First-principles data

MS2 run on TaNbVN3 (P3) finished: average DOS within approximately ±0.4 eV of the Fermi level = 0.262 states/eV per atom
HISS run on NbTi5C6 (P-3m1), +1.5% uniaxial strain along [0001] finished: average DOS within approximately ±0.4 eV of the Fermi level = 0.140 states/eV per atom, strain energy per atom = 3.969 meV/atom, uniaxial stress (+ tensile, − compressive) = 8.316 GPa
HSE06 run on Pt8Ni2ZnHg (No. 139) finished: average DOS within approximately ±0.4 eV of the Fermi level = 0.401 states/eV per atom, spin polarisation of the electronic states near the Fermi level = -13.66 %, maximum local spin moment = 1.359 μB
WC run on Cu5Sn (No. 12) finished: average DOS within approximately ±0.4 eV of the Fermi level = 0.289 states/eV per atom
r²SCAN run on Pb2PtSeS2 (C2/c) finished: average DOS within approximately ±0.4 eV of the Fermi level = 0.307 states/eV per atom
HSEsol run on HgBiSb (No. 156) finished: average DOS within approximately ±0.4 eV of the Fermi level = 0.298 states/eV per atom, maximum phonon frequency at Γ (simulation cell) = 135.3 1/cm, energy of mixing ΔE_mix (reference states: HgSb2 and HgBi2, both in space group P-3m1) = 1.273 meV/atom
PBEsol run on Hg2PdCu3 (No. 164) finished: average DOS within approximately ±0.4 eV of the Fermi level = 0.314 states/eV per atom, maximum phonon frequency at Γ (simulation cell) = 182.5 1/cm, energy of mixing ΔE_mix (reference states: PdCu and HgCu, both in space group Pm-3m) = -40.21 meV/atom
HSE12s run on Sc8Zr2ZnHg (No. 139), uniaxially strained by +2% along [110], zero transverse strain finished: average DOS within approximately ±0.4 eV of the Fermi level = 1.036 states/eV per atom, strain energy per atom = 3.706 meV/atom, uniaxial stress (+ tensile, − compressive) = 2.454 GPa
r²SCAN run on 1T-TaTe2 (P-3m1) finished: average DOS within approximately ±0.4 eV of the Fermi level = 0.531 states/eV per atom
WC run on W2InGaO8 (Imm2) finished: average DOS within approximately ±0.4 eV of the Fermi level = 0.446 states/eV per atom
PBEsol run on V2CuPd5 (No. 139) finished: average DOS within approximately ±0.4 eV of the Fermi level = 0.888 states/eV per atom, G_Hill = 74.68 GPa, Young's modulus (Voigt–Reuss–Hill average) = 199.4 GPa, maximum phonon frequency at Γ (simulation cell) = 280.2 1/cm, energy of mixing ΔE_mix (reference states: VCu3 and VPd3, both in space group P4/mmm) = -39.01 meV/atom, ν (Hill average) = 0.335
HISS run on Ag6TeSe6 (No. 166) finished: average DOS within approximately ±0.4 eV of the Fermi level = 0.255 states/eV per atom
r2SCAN+SOC run on HfZr3V4N4 (I4mm) finished: average DOS within approximately ±0.4 eV of the Fermi level = 0.423 states/eV per atom
r²SCAN run on TiPdSi (P-6m2) finished: average DOS within approximately ±0.4 eV of the Fermi level = 0.536 states/eV per atom, intraband plasma frequency ωp (isotropic average) = 3.857 eV, in-plane Drude plasma frequency = 2.777 eV, unscreened plasma frequency along c = 5.404 eV, product of resistivity and electron mean free path, averaged over directions = 15.95 10⁻¹⁶ Ω m², in-plane ρλ product = 28.27 10⁻¹⁶ Ω m²
TM run on TaRu (No. 65) finished: average DOS within approximately ±0.4 eV of the Fermi level = 0.829 states/eV per atom
r²SCAN run on SrCa3Mg6Ga2 (R3m) finished: average DOS within approximately ±0.4 eV of the Fermi level = 0.580 states/eV per atom, maximum phonon frequency at Γ (simulation cell) = 303.2 1/cm, energy of mixing ΔE_mix (reference states: Ca2Mg3Ga and Sr2Mg3Ga, both in space group R-3m) = 3.189 meV/atom